First-principles data

[r2SCAN+U+rVV10] Ni(NO3)2 (P-1), (010) surface: surface energy = 0.32 J/m²
[DFT (r2SCAN)] Ca1 In2 Ni2 (C2/m, No. 12): volume = 20.1 Å³ per atom
[r2SCAN+rVV10] Cd1 Cl4 Rb2 (I4/mmm, No. 139), (110) surface plane: surface energy = 0.28 J/m²
[r2SCAN+rVV10, against HSE06's band edges] ordered In₀.₅Ga₀.₂₅Al₀.₂₅P (P222₁, No. 17), silicon replacing phosphorus (SiP): defect's deepest level, from the nearer band edge = 0.26 eV, defect's acceptor level, above the valence-band top = 0.26 eV, defect's classical barrier to capture = 7.55 eV, peak energy of the acceptor's emission = 1.91 eV
[DFT (r2SCAN)] Ni3 Sb1 (Cmcm, No. 63): shear modulus = 53 GPa, Young's modulus = 143 GPa
[r2SCAN+rVV10] B4 Ba3 Ir4 (I4/mmm, No. 139): density = 8.56 g/cm³, cohesive energy = 6.18 eV/atom
[r2SCAN+rVV10] Cs2 F2 I4 Nb1 (I4/mmm, No. 139), (100) surface plane: surface energy = 0.18 J/m²
[r2SCAN+rVV10] Bi2 Pt3 Sn1 (P6₃/mmc, No. 194), neutral platinum-site vacancy (VPt): change of the net moment by a vacancy = 0.00 μB
[DFT (r2SCAN)] Nd8 O9 Se3 (P2₁/m, No. 11), (221̄) surface plane: surface energy = 0.69 J/m²
[DFT-PBEsol] Pt5 Si1 Ti1 (P4/mmm, No. 123): energy of formation = -0.87 eV per atom
[DFT (r2SCAN)] F4 K1 S2 U2 (I4/mmm, No. 139), (100) surface plane: surface energy = 0.62 J/m²
[r2SCANh] Be12 Po1 Se15 Zn4 (Cm, No. 8): net moment = 0.00 μB per atom
[DFT (r2SCAN)] Cd3 O14 Si4 Sr3 (Cm, No. 8): net moment = 0.00 μB per atom
[DFT (r2SCAN)] Hf2 Hg1 (I4/mmm, No. 139): shear modulus = 56 GPa, Young's modulus = 146 GPa
[r2SCAN+rVV10] C1 La1 N2 O2 Y1 (Pbam, No. 55): net moment = 0.00 μB per atom
[DFT (r2SCAN)] In1 N2 Zr2 (R3m, No. 160): energy of formation = -1.41 eV per atom
[r2SCAN+U+rVV10] Ge1 Mn2 O12 Si4 (P1̄, No. 2): net moment = 0.00 μB per atom
[DFT (r2SCAN)] H1 S2 Sc1 (I4₁md, No. 109), (110) surface plane: ionization potential = 6.46 eV
[DFT (r2SCAN)] Ac1 Mn1 Na1 O6 W1 (Pc, No. 7): shear modulus = 55 GPa, Young's modulus = 144 GPa
[r2SCAN+rVV10] Lu3 Pd4 (I4/mmm, No. 139), (001) surface plane: surface energy = 1.65 J/m²
[r2SCAN+rVV10] Bi2 Cs4 O5 (Cmcm, No. 63), (021) surface plane: ionization potential = 3.35 eV
[HSE06 with spin-orbit coupling] Na3Li3Sb2 (P-4m2): computed band gap = 1.03 eV
[DFT (r2SCAN)] Ag2 Cs2 Pt1 Te3 (P2₁/m, No. 11): shear modulus = 11 GPa, Young's modulus = 30 GPa
[PBE0] Hf7 O32 Sr16 Y1 (Pm, No. 6): volume = 15.4 Å³ per atom